crystal & symmetry & system & theory & work function [eV] & experiment \\
\hline
tetragonal Mo4W3Nb2 & I4/mmm, #139 & (107) face & DFT-r2SCAN & 4.44 & - \\
orthorhombic AlHf4N2 & Cmcm, #63 & (130) face & DFT-r2SCAN & 3.77 & - \\
eta2-AlCu & C2/m, #12 & (51-1) face & r2SCAN+rVV10 & 4.72 & - \\
orthorhombic AuSi & Pnma, #62 & (010) face & r2SCAN+rVV10 & 4.83 & - \\
hcp Sc & P63/mmc & (10-12) surface & r2SCAN+rVV10 & 3.05 & Sc (hcp, P63/mmc): work function 3.5 eV \\
orthorhombic Sn3NaTe4 & Cmmm, #65 & (201) face & r2SCAN+rVV10 & 4.66 & - \\
tetragonal Ta2B & I4/m, #87 & (211) face & DFT-r2SCAN & 4.51 & - \\
triclinic Al4W11 & P-1, #2 & (1-12) face & DFT-r2SCAN & 4.92 & - \\
orthorhombic CoVGe & Pnma, #62 & (100) face & DFT-r2SCAN & 4.01 & - \\
rhombohedral Co7Mo6 & R-3m, #166 & (01-12) face & DFT-r2SCAN & 4.54 & - \\
La3Pd2Cu3 & Cmcm & (041) surface & DFT-r2SCAN & 2.91 & - \\
rhombohedral Fe3Ge2 & R-3m, #166 & (10-11) face & DFT-r2SCAN & 4.63 & - \\